PET-MAD-S 1.6 (machine-learned potential) predicts that ScGa$_{3}$Al$_{4}$N$_{8}$ in No. 6 has a bulk modulus of 190 GPa.
LDA predicts that InGaP2 in P-4m2 (on the lattice of InGaAs2) has a bulk modulus of 46 GPa.
PBEsol predicts that HfNbC$_{2}$ in No. 123 has a bulk modulus of 288 GPa.
PET-OMat-S (machine-learned potential) gives TaWC$_{2}$ in No. 123 (with the lattice vectors of TaNbC$_{2}$) a bulk modulus of 273 GPa.